Simulation summary

Formula & Case & Theory & Result \\
\hline
the product complex of the gas-phase ligand exchange InF3 + BCl3 → InClF2 + BCl2F & singlet & ωB97X-D3(BJ) & In-F distance (bond that the reaction breaks) 2.14 Å; In-F Mayer bond order (bond that the reaction breaks) 0.33; B-Cl distance (bond that the reaction breaks) 4.25 Å; B-Cl Mayer bond order (bond that the reaction breaks) 0.00; In-Cl distance (bond that the reaction forms) 2.25 Å; In-Cl Mayer bond order (bond that the reaction forms) 1.15 \\
the transition state of the gas-phase ligand exchange PtF6 + In(CH3)3 → Pt(CH3)F5 + In(CH3)2F & triplet path, step 2 of 2 & ωB97X-D3(BJ) & In-F distance (bond that the reaction forms) 2.04 Å; In-F Mayer bond order (bond that the reaction forms) 0.58 \\